First-principles data

DFT-PBEsol gives tin silicide (SnSi₂) [#8] a D_calc of 3.980 g/cm^3, a mean nearest-neighbour (NN) spacing of 2.458 Å, a cell parameter a of 17.90 Å, a lattice parameter b of 4.094 Å, a c-axis lattice parameter of 8.178 Å and an angle between the a and c axes of the conventional cell of 103.0 degrees.
DFT (LDA) gives ordered W₀.₂₅Mo₀.₇₅S₂ [#187] (remark: doubtful: it includes the strain energy of another functional's geometry) an enthalpy of formation of -1.08 eV per atom.
DFT-PBEsol gives HfNb2MoSi4 [Pmmm] (at 10 GPa) a cell parameter a of 3.492 Å, a lattice parameter b of 4.512 Å, a c-axis lattice parameter of 7.448 Å, a D_calc of 8.101 g/cm^3, a mean nearest-neighbour (NN) spacing of 2.536 Å and a ⟨dNN⟩ (Mo site, 12-fold coordination) of 2.756 Å.
DFT-PBEsol gives trigonal Te [P3121] (+0.75% biaxial strain in the (10-10) plane) (remark: doubtful: the gap is so narrow that the bands may be crossed or inverted) a calculated minimum vertical band gap of 0.143 eV. Experimentally, unstrained Te (P3121) has a band gap of 0.33 eV (298 K).
DFT-r2SCAN gives FeNiP2Br2 [Pm] (remark: doubtful: it relaxed to a cell whose proportions differ from the given one's by over 8%) a cell volume per atom of 18.2 A^3/atom.
DFT-PBEsol gives cadmium nickel oxide (CdNi₃O₄) [#221] a spin polarization near EF of -21.30 % and a maximum atom-resolved spin moment of 1.469 μB.
DFT (LDA) predicts that titanium nickel aluminum phosphide (Ti₂Ni₂AlP) [#160] has a harmonic average of the effective mass of holes over crystal directions of 0.615 mₑ.
revPBE gives intermetallic CoNiCu [#107] a mean density of states in a window of roughly ±0.2 eV centred on EF of 0.847 states/eV per atom, an average band velocity magnitude at EF of 3.282 10⁵ m/s, a spin polarization near EF of -64.24 % and a maximum atom-resolved spin moment of 1.690 μB.
DFT-PBEsol predicts that hafnium zirconium titanium oxide (Hf₂ZrTiO₈) [#6] (-0.8% uniaxial strain along [010]) has a ΔE vs. the undeformed cell of 0.551 meV per atom and a uniaxial stress (+ tensile, − compressive) of -1.722 GPa.
PET-OMAD-S (machine-learned potential) predicts that ordered Ta₀.₅Nb₀.₅N [#187] (remark: without LO-TO splitting) has a top zone-centre optical mode of 663 cm^-1.
DFT-PBEsol predicts that chromium aluminum vanadium selenide (Cr₂AlVSe₆) [#146] (on the lattice of Cr2AlNbSe6) has a net magnetic moment μ of 0.80 μ_B/atom.
GFN1-xTB (tight binding) gives AlIn3N4 [Imm2] (remark: doubtful: it relaxed to a cell whose proportions differ from the given one's by over 8%) a cell volume per atom of 15.1 A^3/atom.